| compound | symmetry | system | method | avg. 1NN radial relaxation around the defect (+ outward, − inward) [Å] | greatest distance moved by any host atom [Å] |
|---|---|---|---|---|---|
| CuCoRu₂ | P6̄m2 | neutral Co on the Cu site, 36-atom simulation cell | DFT (PBEsol) | -0.015 | 0.038 |
| Al₉NiPt₅ | P3m1 | neutral vacancy on the Al sublattice (site 1 of 9), 45-atom simulation cell | r2SCAN meta-GGA | -0.051 | 0.061 |
| Fe₂Mn₄GeSi | P4̄m2 | neutral Ge on the Mn site (site 1 of 3), 32-atom simulation cell | r2SCAN meta-GGA | -0.092 | 0.137 |
| Ga₂Mg | Fd3̄m | neutral vacancy on the Ga sublattice, 48-atom simulation cell | r2SCAN meta-GGA | -0.232 | 0.267 |
| ZnRh₆Ir | P4/mmm | neutral Zn on the Rh site (next to 2 Ir, 8 Rh and 2 Zn), 32-atom simulation cell | r2SCAN meta-GGA | 0.004 | 0.029 |
| AlIn₃Zn₂O₈ | R3̄m | neutral vacancy on the Zn sublattice, 28-atom simulation cell | HSE06 hybrid DFT | 0.167 | 0.205 |
| Cd₃S₂Te | Cm | neutral vacancy on the S sublattice (site 1 of 4), 36-atom simulation cell | HSE06 hybrid DFT | -0.250 | 0.666 |
| AlGa₂P₂As | P1 | neutral vacancy on the Ga sublattice (site 3 of 4), 24-atom simulation cell | r2SCAN meta-GGA | -0.041 | 0.158 |